DFT results

Q: What does LAK on r²SCAN geometries give for an O atom (bonded to 1 In, 2 Ga and 1 Zn; 3.49 Å from the defect) at interstitial H (charge +1; as a hydroxyl; nearest metals In at 2.4 Å, In at 2.6 Å, Ga at 2.9 Å, In at 3.0 Å and Ga at 3.1 Å) in InGaZnO4 (amorphous) (remark: such values missed their lab check; a learned potential made the glass)?
A: The oxygen-17 quadrupolar coupling C_Q is 2.98 MHz.